Q: What does rev-vdW-DF2 give for SiMeCl3 adsorbed on Ir(111), with a quarter layer of O in fcc hollows (2×2) (coverage 0.98 per nm², reacted: split into SiCH3Cl2 (on Ir and O) and Cl (on Ir), 1 Si-Cl bond opened) (remark: not checked against measurements; other products may be lower)?
A: The reaction energy for chemisorption from the gas, with reaction at the surface (negative = exothermic) is -1.81 eV.

Q: What does HSE06 on r²SCAN+rVV10 geometries give for polar orthorhombic (Pca21) ZrO2 with Sc on 6.25% of the cation sites and compensating vacancies on 1.56% of the O sites ((001) film at +2% biaxial strain, one quasi-random Zr30Sc2O63 cell) (remark: not checked against measurements)?
A: The computed energy band gap (counting any defect levels) is 4.9 eV.

Q: What does PBEsol on r²SCAN geometries give for an extra Ru atom in amorphous TaC (relaxed from the largest voids, mean over sites) (remark: not checked against measurements; a learned potential made the glass; the glass settled further at some sites)?
A: The E_sol vs. bulk Ru is -0.52 eV.

Q: What does RPBE//rev-vdW-DF2 give for the (0 1 1) surface of Ni2Si (Pnma, no. 62) (outer planes as cut: Ni2/Si2/Si2/Ni2 at depths of 0.0/0.2/1.1/1.2 Å, axes: 5.0 × 3.7 × 7.0 Å) (remark: not checked against measurements)?
A: The surface energy γ (at mid-range chemical potentials) is 1.8 J/m².

Task: estimate the r²SCAN+rVV10 result for the reaction O-H* + Hf(MeCp)2Me(OMe) → O-Hf(MeCp)2Me* + MeOH (Hf(MeCp)2Me(OMe) = methoxo(methyl)bis(methylcyclopentadienyl)hafnium) on amorphous SiO2 film surface with an areal OH density of 4.1/nm² (1.45 nm² cell) (remark: one patch of a glass that a learned potential made; the reference surface relaxed to a lower form; the slab has a lower form).
Answer: product-state length of the newly formed Hf–O bond 2.07 Å

Task: estimate the r2SCAN result for an ordered alloy with B on 1 of 6 Al sites in AlN (P6_3mc, no. 186) (wurtzite structure, neutral Al5BN6 cell of symmetry P31m, in tension along [0001], other stresses relaxed).
Answer: lateral strain ε_lat parallel to [2-1-10] at 1% axial extension -0.2 %, lateral strain ε_lat parallel to [2-1-10] at 2.5% axial extension -0.4 %, lateral strain ε_lat parallel to [2-1-10] at 5% axial extension -0.8 %, lateral strain ε_lat parallel to [2-1-10] at 6.2% axial extension -1.0 %, lateral strain ε_lat parallel to [2-1-10] at 7.5% axial extension -1.1 % and lateral strain ε_lat parallel to [2-1-10] at 8.1% axial extension -1.2 %

Q: What does vdW-DF2 give for HNMe2 adsorbed on bare CoSi2(111), ending in a Si-Co-Si trilayer (coverage 0.91 per nm², intact)?
A: The closest bonding distance of adsorbate N to surface Si is 2.12 Å.

Task: estimate the PBEsol ΔSCF on HSE06 geometries result for a Hf atom (bonded to 7 O at 2.08 to 2.29 Å; 4.8 Å into the amorphous HfO2 from the interface) in a stack of amorphous HfO2 on amorphous InGa3Zn2O8 (remark: atoms' shifts narrowly missed their lab check; one small model of the interface; the frozen core made Hf's shifts 21% too large in test molecules).
Answer: hafnium 4f binding energy minus its average over the interior of the amorphous HfO2 layer -0.12 eV, initial-state ΔBE(Hf 4f) vs. mean line in the a-HfO2 interior -0.12 eV and final-state contribution to the Hf 4f core-level shift relative to the mean line inside the amorphous HfO2 0.00 eV

Q: What does PBEsol give for Zn-doped rutile TiO2 with 2 Zn replacing Ti and 2 O vacancies per 8 formula units (lowest arrangement found, stress-free, space group P1, the ideal rutile cell's axes a ≤ b, single domain at 0 K and fixed strain) (remark: the same calculation in r2SCAN+rVV10 missed its lab check; the rutile cell is probably only metastable; the cell is polar, so this may be a frozen ferroelectric's response; undoped rutile TiO2 comes out much too soft)?
A: The static relative permittivity ε_r (lowest principal value) is 24.0, the intermediate principal component of the diagonalized static dielectric tensor is 36.6 and the static dielectric constant κ along the highest-permittivity principal axis is 38.9.

Q: What does LAK on r²SCAN geometries give for an H atom (neighbours In at 1.99 Å (which has 4 O), In at 2.00 Å (5 O); nearest O at 2.48 and 2.65 Å) at interstitial H (charge -1; as H on metal; nearest metals In at 2.0 Å, In at 2.0 Å, Zn at 2.4 Å, Zn at 2.9 Å and In at 3.1 Å) in amorphous InGaZnO4 of low density (5.53 g/cm³) (remark: such values missed their lab check, which had only other elements; a learned potential made the glass; usually not the lowest form at this charge)?
A: The ²H quadrupole coupling constant C_Q is 0.030 MHz and the electric-field-gradient (EFG) asymmetry η is 0.86.

Task: estimate the transition-state theory on rev-vdW-DF2//r²SCAN+rVV10 result for MoO2Cl2 adsorbed on a full inhibitor layer of hexafluoroacetylacetone (enol) (bound by Hhfac + NH2* → C5HO2F6* + NH3; 1.7 per nm²) on non-crystalline Si3N4 with 4.3 surface NH2 and 4.3 surface NH per square nanometer (1.16 nm² cell, gas at 10 Pa) (remark: not checked against measurements; one patch of a glass that a learned potential made; the slab has a lower form; with estimated vibrations).
Answer: log₁₀ of the equilibrium fractional surface coverage of the undissociated molecule at 400 °C, reactions excluded -10.9

Task: estimate the PBEsol result for the Br interstitial (Br_i) in zinc-blende SiGe (an ordered alloy, in the lowest form on its migration path) (remark: a rival form or path lies close; not checked against measurements).
Answer: relaxation volume (charge state +1, electron reservoir at the VBM) 26.4 Å3 and relaxation volume at charge +1, Fermi level at the bottom of the conduction band 23.3 Å3

Task: estimate the r²SCAN-D4/SMD//B3LYP-D4 result for the aqueous oxidation of the Si-H bond of Si(SiH3)(PH2)(OH)-H (a cluster model of silicon with phosphorus) by H2O2 (3 further explicit waters, etchant at 1 mol/L, multistep oxidation) (remark: this method missed its lab check).
Answer: Gibbs free energy of the reactant complex relative to the separated reactants at 25 °C 16.9 kJ/mol, Gibbs free energy change for forming the intermediate adduct from the separated reactants at 25 °C 61.2 kJ/mol, free energy of the second transition state (H–O bond forming, Si–H and O–O bonds breaking, hydrogen transfer) with respect to the isolated reactants at 25 °C 65.3 kJ/mol and Gibbs energy ΔG of the post-reactive complex relative to the reactants at infinite separation (25 °C) -428.0 kJ/mol

Q: What does transition-state theory on HSE06-D3(BJ)//r²SCAN+rVV10 give for the etch step (*Si)SiF3 + HCl(g) → *SiH + SiClF3(g) (HCl breaking the last Si-Si back bond; once the site has reacted with 2 F2) on Si(100)(2×1) with two F atoms per dimer (one on each Si) (1.18 nm² cell) (remark: r2SCAN+rVV10 missed its lab check on barriers)?
A: The common logarithm of the rate in s⁻¹ per empty site for crossing the barrier from the gas at 1 Torr and 25 °C is -25.5, the common logarithm of the rate in s⁻¹ per empty site for crossing the barrier from the gas at 1 Torr and 250 °C is -13.4, the common logarithm of the rate in s⁻¹ per empty site for crossing the barrier from the gas at 1 Torr and 600 °C is -6.8 and the log10(k/s⁻¹) for barrier crossing from the adsorbed state at 25 °C is -18.6.

Q: What does r²SCAN+rVV10 give for monoclinic P21/c HfO2 with 3.12% Si substitution on the cation sublattice and 1.56% uncompensated vacancies on the O sublattice (stress-free, one quasi-random Hf31SiO63 cell) (remark: not checked against measurements)?
A: The direction-averaged clamped-strain static permittivity is 17.4, the mean optical dielectric constant is 4.67, the smallest principal component of the clamped static dielectric tensor is 14.2, the middle eigenvalue of the static dielectric tensor at fixed strain is 17.7 and the largest principal static dielectric constant at fixed strain is 20.3.

Q: What does binary-encounter-Bethe (BEB) theory on Hartree-Fock orbitals with an ωB97M-V threshold give for gaseous SiH2(py) (name: dihydrido(pyridine)silicon) (remark: not checked against measurements)?
A: The electron-impact total ionization cross section (TICS) at 50 eV is 16.0 Å², the electron-impact total ionization cross section (TICS) at 70 eV is 16.5 Å², the electron-impact total ionization cross section (TICS) at 100 eV is 15.7 Å², the electron-impact total ionization cross section (TICS) at 200 eV is 12.2 Å², the electron-impact total ionization cross section (TICS) at 500 eV is 7.01 Å² and the electron-impact total ionization cross section (TICS) at 1000 eV is 4.23 Å².

Q: What does CCSD(T)//ωB97X-D3(BJ) give for the gas-phase ion-pair formation e⁻ + nPrSH → C2H5⁺ + CH2SH⁻ + e⁻ (parent molecule: 1-propanethiol) (remark: not checked against measurements)?
A: The minimum energy thermochemically required for the reaction at 0 K is 11.04 eV.

Task: estimate the r²SCAN-D4/SMD//B3LYP-D4 with 12 explicit outer waters result for the ionization of [Ga(C2H4NO2)(H2O)4]²⁺ in water to H⁺ and the conjugate base [Ga(C2H4NO2)(OH)(H2O)3]⁺ (ligand, in any protonation state: glycinate) (remark: the same calculation in ωB97M-V/SMD missed its lab check; the method's mean absolute error on like measurements is 2.6 log units).
Answer: negative base-10 logarithm of the acid dissociation constant at 25 °C 0.0

Q: What does r²SCAN+rVV10 give for an unsupported (110) nanosheet of 10 cation layers taken from cubic rock-salt MgO (Fm-3m) (at -2% biaxial strain, bare) (remark: not checked against measurements)?
A: The xx component of the bulk stress tensor at equal strain (x along the 2.90 Å in-plane cell vector, positive for tension) is -9.33 GPa, the in-plane stress perpendicular to the 2.90 Å cell edge in the bulk crystal at the same strain (tensile positive) is -8.59 GPa, the abs(σ_xy) of the bulk at equal strain (x ∥ 2.90 Å cell edge, xy = film plane) is 0.00 GPa, the longitudinal surface stress along the 2.90 Å edge of the surface cell (negative if compressive) is -4.30 N/m, the transverse surface stress (90° to the 2.90 Å cell axis, tensile > 0) is 7.51 N/m and the absolute in-plane shear surface stress parallel to the 2.90 Å cell edge is 0.00 N/m.

Q: What does B3LYP-D4/C-PCM give for the first transition state in the aqueous cleavage of the Sn-O bond of Sn(OH)3-OSn(OH)3 (a cluster model of SnO2) by HO2⁻ (keeping its O-O bond) (3 further explicit waters, etchant at 1 mol/L, a path on which the metal first binds the new group; at this point: Sn-O forms)?
A: The Sn–O_LG distance (LG: leaving group) is 2.172 Å, the imaginary frequency magnitude is 58 1/cm, the length of the forming Sn–O bond is 3.174 Å and the ∠(forming bond, bond to LG) is 87 deg.

Task: estimate the DD-PBE0 on HSE06 geometries result for F on O's site next to a vacancy of Si in Si2N2O (Cmc21) (charge -2, spin 1/2, about C1 symmetry).
Answer: spin population summed over all F atoms 0.00 electrons, spin population summed over all N atoms 0.97 electrons, spin population summed over all O atoms 0.00 electrons and spin population summed over all Si atoms 0.03 electrons

Q: What does dielectric-dependent range-separated hybrid r²SCAN give for V_Hf defect in a suspended 1T-HfS2 monolayer?
A: The most stable charge state for E_F at midgap is 0.00 e, the most positive stable charge state is 2 e and the q_min (stable charge states) is -2 e.

Q: What does RPBE//rev-vdW-DF2 give for MoOCl4 adsorbed on Zn-precovered Mo(110) with 14.3 Zn atoms per nm² (1.12 nm² cell) (remark: the same calculation in rev-vdW-DF2 missed its lab check on clean surfaces; an adsorbed state may be short-lived; it may split as it lands; it binds differently on the clean surface)?
A: The coverage-induced change in adsorption energy from the clean surface (positive if weaker) is 2.88 eV.

Q: What does r²SCAN+rVV10 give for a short-circuited W(110)/Hf0.5Zr0.5O2(001)/W(110) capacitor with a polar Pca2_1 film (8 cation planes thick, ordered alloy, bcc W strained to fit the film, abrupt single-domain model, polarization counted from cubic fluorite, with W in place of all the outermost cations and 1 O added for each outermost cation at its top interface, polarized away from the top interface, planes counted from the interface that the polarization points away from) (remark: not checked against measurements; the film became distorted at an interface)?
A: The plane-resolved DOS at E = E_F in cation plane no. 7 is 0.0085 per eV per cation and the plane-resolved DOS at E = E_F in cation plane no. 8 is 0.21 per eV per cation.